r2SCAN predicts that ordered Zr0.2Ti0.8Ir (P4/mmm) has an unscreened Drude plasma frequency ħω_p of 4.47 eV, a lowest bare plasma energy over all polarisations of 4.19 eV, a lowest bulk plasmon energy of 13.09 eV, a fraction of incident sunlight absorbed by an opaque specimen of 43 %, a luminous transmittance T_lum for a 10 nm thin film of 13 % and an energy width ΔE of the hyperbolic window of 0.00 eV.